Co in Fm-3m, (111) surface, 14.2 Å film | PBEsol | DOS at EF 1.254 states/eV per atom | degree of spin polarisation around EF -74.37 % | maximum local spin moment 1.780 μ_B
PtMn₃ in No. 194 | PBE | DOS at EF 0.456 states/eV per atom